Computed values

When Ba substituting for La (Ba_La) in LaNi2O4 [C2/c] (1 in 4) is calculated with DFT (r2SCAN), the energy of substitution is 3.1 eV.